- amorphous SiO2 with 4.1 OH per nm², dimethylbis(methylcyclopentadienyl)hafnium adsorbed on a full inhibitor layer of bis(dimethylamino)dimethylsilane (bound by SiMe2(NMe2)2 + H* → SiC4H12N* + C2H7N; 2.1 per nm²), 1.45 nm² cell: transition-state theory on optB88-vdW//r²SCAN+rVV10 (remark: not checked against measurements; one patch of a glass that a learned potential made; the slab has a lower form; with estimated vibrations) activation energy for molecular desorption from the Arrhenius equation at 250 °C 1.10 eV, log10(k_des/s⁻¹) for molecular desorption at 150 °C 5.2, log10(k_des/s⁻¹) for molecular desorption at 250 °C 7.8, log10(k_des/s⁻¹) for molecular desorption at 350 °C 9.4